Compound; Space group; Case; Method; Remark; Result
gas-phase dissociation AlH3(NEtMe2)⁺ → AlH2(NEtMe2) + H⁺; -; -; ωB97M-V//ωB97X-D3(BJ); not checked against measurements; dissociation energy (T = 0 K) 8.84 eV
aqueous-phase hydrolytic cleavage of the Si–Br bond of SiH3-Br with H3O⁺ as the acid; -; explicit solvation by 3 further H2O, 1 mol dm⁻³ etchant, by an associative mechanism; LC-ωPBE-D3(BJ)/SMD//B3LYP-D4; "this method missed its lab check; the change with temperature is unreliable; rough, as its top isn't a saddle; probably too high, as the hydronium must stay beside the bond"; "log₁₀(k_TST/s⁻¹) per bond (80 °C, [etchant] = 1 M) 3.1; log₁₀(k_TST/s⁻¹) per bond (160 °C, [etchant] = 1 M) 3.2"
single Ir adatom at an Ru-substituted A-type step of Ir(111), with every second edge atom replaced by Ru; -; -; r2SCAN+rVV10; "this method missed its lab check on barriers; the slab's magnetism may be an artefact; the added element's arrangement is assumed"; "upper-terrace diffusion barrier (hopping) 0.409 eV; activation energy for adatom hopping along the foot of the step 1.280 eV; downhill hopping barrier across the step, from the upper edge 0.510 eV; EES (hopping), descent saddle relative to terrace saddle -0.198 eV; push-out barrier for step descent, from the upper edge 0.186 eV; excess energy of the exchange-descent transition state over the terrace-diffusion transition state -0.522 eV"
elementary step cyclo[CH2CH2CH2CH2CH2CH]_ads → cyclo[CH2CH2CH2CH2CHCH]_ads + H_ads at the Al-terminated RuAl(100) surface; -; -; rev-vdW-DF2; not checked against measurements; reaction energy for separately adsorbed reactants and products 0.52 eV
isolated neutral Cl–Rh diatomic system; -; most stable electronic state found, E = 0 for the dissociated atoms; scalar-relativistic PBE0; not checked against measurements; "interaction energy ΔE_int at 0.6 Å 792.6 eV; interaction energy ΔE_int at 0.7 Å 479.9 eV; interaction energy ΔE_int at 0.8 Å 289.4 eV; interaction energy ΔE_int at 0.9 Å 172.1 eV; interaction energy ΔE_int at 1 Å 104.0 eV; interaction energy ΔE_int at 1.1 Å 63.71 eV"
gaseous Ru(CO)4(thf); -; name: tetracarbonyl(tetrahydrofuran)ruthenium; B2GP-PLYP-D3(BJ)//ωB97X-D3(BJ); "not checked against measurements; an electronic state is unsure"; vertical electron affinity EA_v -0.16 eV
the aqueous cleavage of the Y-O bond of YCl2(H2O)-OY(OH)2(H2O) (a cluster model of Y2O3) by water; -; 3 further explicit waters, in pure water, hydrolysis; ωB97M-V/SMD//B3LYP-D4; "this method missed its lab check; the change with temperature is unreliable; the metal has fewer neighbors than in many solids, so may react far more easily than its film; the metal may hold too few waters; ωB97M-V's barriers on metals are below measured ones; forms with a further bridge, which can be much lower, were left out"; "maximum Gibbs energy rise from the reactants or any minimum to a later transition state at 80 °C 35.2 kJ mol⁻¹; decadic logarithm of the Eyring–Polanyi rate per bond in s⁻¹ at 80 °C in neat water 7.7; maximum Gibbs energy rise from the reactants or any minimum to a later transition state at 160 °C 34.2 kJ mol⁻¹; decadic logarithm of the Eyring–Polanyi rate per bond in s⁻¹ at 160 °C in neat water 8.8"
InN; -; magnesium at the indium position (MgIn), defect charge -1, conc. 1E20 cm-3, w/o free-carrier scattering, directional avg.; PBEsol (partly with r2SCAN force constants) + T-matrix and Boltzmann transport; "the same calculation in r2SCAN missed its lab check on dopants that give free carriers; the defect's scattering is probably a little low; the host's gap nearly or wholly closes in this functional"; "lattice contribution to thermal conductivity at 300 K including boundary scattering with Lb = 20 nm 9.67 W m⁻¹ K⁻¹; lattice contribution to thermal conductivity at 300 K including boundary scattering with Lb = 100 nm 21.4 W m⁻¹ K⁻¹; lattice contribution to thermal conductivity at 300 K including boundary scattering with Lb = 1000 nm 41.6 W m⁻¹ K⁻¹"
a-HfO2 with an OH site density of 6.7 sites/nm²; -; "reaction [C2H3O2]* + Hf(MeCp)2Me2 → Me* + [C2H3O2]Hf(MeCp)2Me* (Hf(MeCp)2Me2 = dimethylbis(methylcyclopentadienyl)hafnium) at a full inhibitor layer of acetic acid (bound by AcOH + OH* → C2H3O2* + H2O; 6.7 per nm²), less one molecule per cell,, supercell area of 1.19 nm²"; HSE06-D3(BJ)//r2SCAN+rVV10; "not checked against measurements; one patch of a glass that a learned potential made"; "apparent barrier (transition state vs. separated reactants) 0.88 eV; reaction barrier from the adsorbed state 1.71 eV; reaction energy from the separated reactants to the adsorbed products 0.48 eV"
ZrO2:(Lu,Nb) in the polar Pca2₁ phase, on 6.25% and 6.25% of cation sites respectively; -; cell and ions relaxed to zero stress, single Zr28Lu2Nb2O64 SQS cell; r2SCAN+rVV10; -; "crystal volume per cation-sublattice site 33.90 Å^3; mean polar shift of the anions from ideal fluorite positions 0.287 Å"
amorphous oxide with a metal composition of In:Ga:Zn = 4:1:1; -; In atom (bonded to 5 O at 2.08 to 2.25 Å), pristine structure from quench run 1; LAK on r2SCAN geometries; "such values missed their lab check, which had only other elements; a learned potential made the glass; the sign means little, as η is near 1"; QCC C_Q for In-115 -86 MHz
cubic AlNi; Pm-3m; strained along the (100) plane normal, no lateral cell relaxation; r2SCAN; "run without spin, though a magnetic state lies lower at the highest stress; past the first instability in r2SCAN"; "elastic strain energy per atom under a tensile strain of 39% 625.0 meV/atom; elastic strain energy per atom under a tensile strain of 42% 696.9 meV/atom; elastic strain energy per atom under a tensile strain of 45% 770.7 meV/atom; elastic strain energy per atom under a tensile strain of 48% 845.9 meV/atom; elastic strain energy per atom under a tensile strain of 51% 922.4 meV/atom; elastic strain energy per atom under a tensile strain of 54% 999.9 meV/atom"